Simulation summary

Compound  System  Theory  Remark  log10 of the net rate per site in s⁻¹ at 150 °C, for this reaction in the absence of competing ones  log10 of the net rate per site in s⁻¹ at 250 °C, for this reaction in the absence of competing ones  log10 of the net rate per site in s⁻¹ at 350 °C, for this reaction in the absence of competing ones  log10 of the net rate per site in s⁻¹ at 450 °C, for this reaction in the absence of competing ones
amorphous SiO2 with 4.1 OH per nm²  reaction O-H* + AlCl3 → O-AlCl2* + HCl, 1.45 nm² cell, gas at 10 Pa  transition-state theory on rev-vdW-DF2//r2SCAN+rVV10  this method missed its lab check on sticking probabilities; one patch of a glass that a learned potential made; the adsorbed and transition states count from slightly different forms of the surface; the slab has a lower form  4.2  4.3  4.3  4.2